{"formula": "Sn2Si5", "sg": "C2/m, monoclinic", "case": "B_Si defect (site 2 of 5), 1 in 30", "xc": "SevenNet-0 (machine-learned potential)", "energy of substitution [eV]": 1.1}
{"formula": "PtPdNi3", "sg": "C2/m, monoclinic", "case": "Au_Pd defect, 1 in 6", "xc": "DFT (LDA)", "remark": "doubtful: it includes the strain energy of another functional's geometry", "energy of substitution [eV]": 0.3}
{"formula": "FeCo2PtNi4", "sg": "Pmmm, orthorhombic", "case": "Mn_Fe defect, 1 in 4", "xc": "SevenNet-0 (machine-learned potential)", "energy of substitution [eV]": -0.1}
{"formula": "TiCu8", "sg": "I4/mmm", "case": "Pt substituting for Cu (next to 10 Cu and 2 Ti), 1 in 24", "xc": "DFT-PBEsol", "energy of substitution [eV]": -1.3}
{"formula": "Hf6MnSn2", "sg": "P-62m, hexagonal", "case": "Bi_Sn defect, 1 in 6", "xc": "hybrid DFT (HSE06)", "remark": "doubtful", "energy of substitution [eV]": 0.6}
{"formula": "IrNiCu2Al4", "sg": "Cmm2, orthorhombic", "case": "Co_Ir defect, 1 in 4", "xc": "DFT (r2SCAN)", "energy of substitution [eV]": 1.3}
{"formula": "Ga3Al4P6As", "sg": "Cm", "case": "Pb substituting for Ga (site 1 of 3), 1 in 9", "xc": "r²SCAN+rVV10", "energy of substitution [eV]": 2.4}
{"formula": "BiGaO3", "sg": "R-3, rhombohedral", "case": "N_O defect, 1 in 24", "xc": "DFT (r2SCAN)", "energy of substitution [eV]": 4.7}
{"formula": "CoNiCu3Al5", "sg": "P4mm, tetragonal", "case": "Ga_Al defect (site 5 of 5), 1 in 20", "xc": "DFT (r2SCAN)", "energy of substitution [eV]": 0.6}
{"formula": "Sn3Br2I4", "sg": "P-3m1, trigonal", "case": "Sb_Sn defect (next to 3 Br and 3 I), 1 in 12", "xc": "hybrid DFT (HSE06)", "remark": "doubtful: it includes the strain energy of another functional's geometry", "energy of substitution [eV]": 2.1}
{"formula": "tantalum disilicide", "sg": "P3_112, trigonal", "case": "Ir_Si defect, 1 in 18", "xc": "SevenNet-l3i5 (machine-learned potential)", "energy of substitution [eV]": 0.5}
{"formula": "Ru6NiAl7", "sg": "R-3, rhombohedral", "case": "In_Al defect (next to 2 Ni and 6 Ru), 1 in 14", "xc": "DFT-PBEsol", "energy of substitution [eV]": 1.9}
{"formula": "Cu2Sb2S5", "case": "Sn_Sb defect in a sheet, 1 in 8", "xc": "hybrid DFT (HSE06)", "remark": "doubtful: the cells may differ in a second way, such as a distortion that only some of them made, so their differences needn't come from the stated change", "energy of substitution [eV]": -0.7}
{"formula": "Cu2Al3", "sg": "P-3m1, trigonal", "case": "Cd_Cu defect, 1 in 12", "xc": "LAK", "remark": "doubtful: it includes the strain energy of another functional's geometry", "energy of substitution [eV]": 2.3}
{"formula": "beta-molybdenum digermanide", "case": "Ni_Ge defect, 1 in 18", "xc": "DFT (r2SCAN)", "energy of substitution [eV]": 1.2}
{"formula": "hexagonal tungsten monocarbide", "sg": "P-6m2, hexagonal", "case": "Lu_W defect, 1 in 18", "xc": "r²SCAN+rVV10", "remark": "doubtful: it includes the strain energy of another functional's geometry", "energy of substitution [eV]": 2.9}